Simulation summary

a-InGaZnO₄ (cooling rate 270 K/ps), O atom (bonded to 1 In and 2 Ga; 2.55 Å from the defect) at an O vacancy holding one H (charge -1; as H on metal; the missing O was bonded to 1 In, 1 Ga and 2 Zn; nearest metals Ga at 1.9 Å, Zn at 2.1 Å, In at 2.3 Å, Ga at 2.4 Å and Zn at 2.5 Å) | HSE06 on r2SCAN geometries (remark: such values missed their lab check; a learned potential made the glass; metals trap two of the electrons, and in HSE06 such forms are almost never as stable as charge +1) | ¹⁷O C_Q -5.38 MHz